Relaxed structures from a DFT study of N2 adsorbed on Ir(111) precovered with 2.5 Me-amd per nm²

They can include metastable forms and reference structures, such as a clean host or a free molecule. Learned potentials proposed many of the starting structures, and made any amorphous part.

A slab (C16H36Ir150N8), relaxed in rev-vdW-DF2 with the first 100 atoms held:
210
Lattice="13.643 0 0 -6.8215 11.8152 0 0 0 30" pbc="T T F"
Ir 1.364 0.788 6
Ir 4.093 0.788 6
Ir 6.821 0.788 6
Ir 9.55 0.788 6
Ir 12.279 0.788 6
Ir 0 3.151 6
Ir 2.729 3.151 6
Ir 5.457 3.151 6
Ir 8.186 3.151 6
Ir 10.914 3.151 6
Ir -1.364 5.514 6
Ir 1.364 5.514 6
Ir 4.093 5.514 6
Ir 6.822 5.514 6
Ir 9.55 5.514 6
Ir -2.729 7.877 6
Ir 0 7.877 6
Ir 2.729 7.877 6
Ir 5.457 7.877 6
Ir 8.186 7.877 6
Ir -4.093 10.24 6
Ir -1.364 10.24 6
Ir 1.364 10.24 6
Ir 4.093 10.24 6
Ir 6.822 10.24 6
Ir 0 0 8.228
Ir 2.729 0 8.228
Ir 5.457 0 8.228
Ir 8.186 0 8.228
Ir 10.914 0 8.228
Ir -1.364 2.363 8.228
Ir 1.364 2.363 8.228
Ir 4.093 2.363 8.228
Ir 6.822 2.363 8.228
Ir 9.55 2.363 8.228
Ir -2.729 4.726 8.228
Ir 0 4.726 8.228
Ir 2.729 4.726 8.228
Ir 5.457 4.726 8.228
Ir 8.186 4.726 8.228
Ir -4.093 7.089 8.228
Ir -1.364 7.089 8.228
Ir 1.364 7.089 8.228
Ir 4.093 7.089 8.228
Ir 6.821 7.089 8.228
Ir -5.457 9.452 8.228
Ir -2.729 9.452 8.228
Ir 0 9.452 8.228
Ir 2.729 9.452 8.228
Ir 5.457 9.452 8.228
Ir 0 1.575 10.456
Ir 2.729 1.575 10.456
Ir 5.457 1.575 10.456
Ir 8.186 1.575 10.456
Ir 10.914 1.575 10.456
Ir -1.364 3.938 10.456
Ir 1.364 3.938 10.456
Ir 4.093 3.938 10.456
Ir 6.822 3.938 10.456
Ir 9.55 3.938 10.456
Ir -2.729 6.301 10.456
Ir 0 6.301 10.456
Ir 2.729 6.301 10.456
Ir 5.457 6.301 10.456
Ir 8.186 6.301 10.456
Ir -4.093 8.665 10.456
Ir -1.364 8.665 10.456
Ir 1.364 8.665 10.456
Ir 4.093 8.665 10.456
Ir 6.821 8.665 10.456
Ir -5.457 11.027 10.456
Ir -2.729 11.027 10.456
Ir 0 11.027 10.456
Ir 2.729 11.027 10.456
Ir 5.457 11.027 10.456
Ir 1.364 0.788 12.684
Ir 4.093 0.788 12.684
Ir 6.821 0.788 12.684
Ir 9.55 0.788 12.684
Ir 12.279 0.788 12.684
Ir 0 3.151 12.684
Ir 2.729 3.151 12.684
Ir 5.457 3.151 12.684
Ir 8.186 3.151 12.684
Ir 10.914 3.151 12.684
Ir -1.364 5.514 12.684
Ir 1.364 5.514 12.684
Ir 4.093 5.514 12.684
Ir 6.822 5.514 12.684
Ir 9.55 5.514 12.684
Ir -2.729 7.877 12.684
Ir 0 7.877 12.684
Ir 2.729 7.877 12.684
Ir 5.457 7.877 12.684
Ir 8.186 7.877 12.684
Ir -4.093 10.24 12.684
Ir -1.364 10.24 12.684
Ir 1.364 10.24 12.684
Ir 4.093 10.24 12.684
Ir 6.822 10.24 12.684
Ir 2.727 0 14.91
Ir -1.359 2.377 14.911
Ir 1.362 2.38 14.917
Ir 4.095 2.365 14.883
Ir 6.824 2.378 14.914
Ir 9.552 2.36 14.883
Ir -2.713 4.718 14.916
Ir 0.002 4.725 14.909
Ir 2.709 4.72 14.917
Ir 5.478 4.718 14.917
Ir 8.188 4.726 14.909
Ir -1.366 7.089 14.879
Ir 1.37 7.104 14.917
Ir 4.094 7.085 14.884
Ir 6.844 7.075 14.916
Ir 9.534 7.077 14.916
Ir 0.016 9.444 14.916
Ir 5.458 9.45 14.882
Ir -5.454 9.469 14.919
Ir -2.728 9.472 14.91
Ir 2.728 9.451 14.914
Ir -6.806 11.811 14.917
Ir -1.379 11.807 14.913
Ir 1.378 11.806 14.913
Ir 4.08 11.804 14.913
Ir 9.567 3.91 17.05
Ir -0.015 11.056 17.049
Ir -0.009 1.547 17.059
Ir 2.744 1.605 17.055
Ir 5.445 1.577 17.063
Ir 8.191 1.581 17.064
Ir 10.916 1.578 17.061
Ir 4.093 3.943 17.062
Ir -2.715 6.313 17.067
Ir -0.015 6.331 17.051
Ir 2.746 6.309 17.071
Ir 5.421 6.32 17.066
Ir -4.078 8.636 17.054
Ir -1.373 8.645 17.061
Ir 4.127 8.645 17.067
Ir 6.8 8.667 17.063
Ir 5.453 11.011 17.061
Ir -1.358 3.935 17.198
Ir 1.363 3.932 17.199
Ir 6.822 3.944 17.201
Ir 8.181 6.301 17.192
Ir 1.358 8.678 17.194
Ir -5.458 11.021 17.196
Ir -2.733 11.021 17.197
Ir 2.716 11.035 17.201
N 8.082 6.153 19.244
N 1.479 8.816 19.246
N -2.918 11.011 19.248
N -5.258 11.073 19.248
N 1.171 3.916 19.253
N -1.17 3.98 19.251
N 6.979 4.087 19.251
N 2.613 10.866 19.253
H 10.044 1.04 19.435
H 5.688 2.459 19.45
H 3.17 3.347 19.439
H 10.412 3.691 19.438
H 0.159 7.207 19.438
H 8.574 8.177 19.416
H -0.905 10.477 19.433
H 6.343 10.699 19.466
C 0.002 4.053 19.891
C 7.621 5.074 19.887
C 2.137 9.788 19.888
C -4.085 11.16 19.886
C 6.447 2.985 20.049
C 11.249 4.075 20.042
C 8.594 7.27 20.038
C 0.932 7.715 20.035
C -1.697 10.926 20.05
C 7.159 11.165 20.038
C 9.985 0.137 20.061
C 2.392 3.823 20.052
H 0.05 0.405 20.218
H 7.232 2.245 20.299
H 2.773 4.821 20.342
H -2.632 5.127 20.295
H 1.71 6.966 20.276
H -3.998 7.109 20.345
H 5.481 0.109 20.367
H 4.188 11.729 20.412
H 9.344 0.367 20.93
H 7.971 7.458 20.929
H -1.837 10.287 20.939
H 2.247 3.206 20.955
H 5.966 3.341 20.976
H 11.306 3.477 20.968
H 0.46 8.07 20.968
H 7.246 10.634 21
C 0.001 4.325 21.382
C 7.854 4.948 21.379
C 2.369 9.651 21.379
C -4.077 11.467 21.369
H 1.915 0.322 21.625
H 8.046 3.903 21.649
H -0.815 5.009 21.645
H 2.515 8.6 21.649
H 3.677 0.147 21.66
H 0.941 4.788 21.699
H 8.719 5.54 21.694
H 3.261 10.203 21.689
H -0.137 3.401 21.969
H 6.981 5.288 21.959
H 1.514 10.033 21.963
H -4.181 10.556 21.981
